Calculated properties

[rev-vdW-DF2] clean (100) facet of MgO, ordered monolayer of the sulfonic acid C18H38O3S (R-SO3H → RSO3* + H*, R = octadecyl, H* on a surface anion), 1-molecule cell, 3.79 molecules/nm² (remark: this kind of calculation missed its lab check): monolayer thickness d between the uppermost atoms of the uncoated substrate and of the molecules, neglecting H = 18.1 angstrom
[PBEsol] Bi4 cluster adsorbed on clean ZrN(100), minimum-energy configuration found, non-reacted with the surface (remark: the same calculation in r2SCAN+rVV10 missed its lab check; the program warned about an electronic state): energy required to detach a single atom from the cluster onto the bare surface as an isolated adatom = 0.17 eV
[r2SCAN] CoSi2 (space group Fm-3m), cleavage along a (111) plane decorated with B interstitials, fluorite prototype, 2.05 B/nm² or 1 per 4 primitive cells in the plane, uncharged cell, cleavage between planes with d = 1.53 Å, Si outermost on both fracture surfaces, B on the surface once the cleaved slab is relaxed (remark: may depend on the slab's thickness): work function Φ (of the face with B) = 4.71 eV
[rev-vdW-DF2] solid Fe(C10H14O2)(CO)3 (C10H14O2 has SMILES CCCC(=O)OC1=CC=CCC1), 4 formula units per primitive cell of the P21/c molecular crystal (remark: this method missed its lab check on differences between like compounds; this functional's sublimation energies depend on the pseudopotentials): sublimation energy excluding zero-point and thermal contributions = 111.6 kJ/mol, sublimation enthalpy ΔH_sub at 298 K = 106.3 kJ/mol, static sublimation energy without molecular relaxation = 117.2 kJ/mol, energy change on relaxing an isolated molecule from its crystal geometry = -5.6 kJ/mol
[r2SCAN] C (space group Fd-3m), Sc_{C} center, overall spin moment 1 μB when the defect charge is 0, 0 μB when it is -1 (remark: such energies were too low in their lab check): vertical emission energy for radiative electron capture at charge state 0 = 2.37 eV, vertical electron photoionization energy of the defect in charge state -1 = 3.19 eV, vertical PL energy, valence band hole captured by the defect at q = -1 = 1.16 eV, vertical photoionisation energy for hole release from charge state 0 = 1.99 eV
[HSE06 (relaxed in HSE06) + transition-state theory with r²SCAN prefactors] interstitial hydrogen in amorphous indium silicon oxide (In:Si = 5:1), avg. over sites (remark: a learned potential made the glass; not checked against measurements; only 6 of 18 sites gave a value; in r2SCAN it would probably ionise first at some sites; a larger cell would probably lower r2SCAN's barrier at some sites): base-10 logarithm of the transition-state-theory rate (per second) for metal-bound H to hydroxyl conversion over the lowest barrier, q = -1, 100 °C = 1.7, base-10 logarithm of the transition-state-theory rate (per second) for metal-bound H to hydroxyl conversion over the lowest barrier, q = -1, 250 °C = 5.1, base-10 logarithm of the transition-state-theory rate (per second) for metal-bound H to hydroxyl conversion over the lowest barrier, q = -1, 400 °C = 6.9
[optB88-vdW on rev-vdW-DF2 geometries] pristine Ni(111), ordered monolayer of the amine C8H19N (R-NH2 → RNH2*, R = octyl), 2-molecule cell, 5.5 molecules/nm² (remark: not checked against measurements; uncertain by about 0.2 μB; not every molecule is bonded to the surface): Δμ_spin of the ferromagnetic slab (coated − uncoated) = -0.2 μB per molecule
[PBEsol ΔSCF on r²SCAN geometries] amorphous Al2O3 film with TiN(001) top and bottom electrodes, Al atom (bonded to 5 O at 1.82 to 2.11 Å and 1 N at 2.00 Å; bonded to the added O; 2.0 Å into the amorphous Al2O3 from the electrode's outer plane) at interstitial O (1.9 Å into the amorphous Al2O3 from the electrode's outer plane) in a stack (remark: atoms' shifts narrowly missed their lab check; one small model of the interface; the stack has a lower, rebuilt form; includes a wider rearrangement of the stack; the shift's zero is unsure by a few tenths of an eV; the frozen core made Al's shifts 12% off in test molecules): shift in the aluminum 2p core-electron binding energy from its mean between 3 and 5.5 Å from the metal in defect-free amorphous Al2O3 = -0.71 eV, Al 2p core-level shift in the initial-state approximation, referenced to the average over sites 3–5.5 Å from the metal in defect-free a-Al2O3 = -0.29 eV, final-state term of ΔEB(Al 2p) relative to the mean EB at 3–5.5 Å from the metal in defect-free amorphous Al2O3 = -0.42 eV